Simulation summary

gaseous TeH(NHtBu) (name: (tert-butylamido)hydridotellurium) was studied in ωB97X-D3(BJ), where its distance between the central Te atom and a coordinating H atom equals 1.668 Å, its Te–N interatomic distance equals 2.002 Å and its θ(H–Te–N) equals 100 °.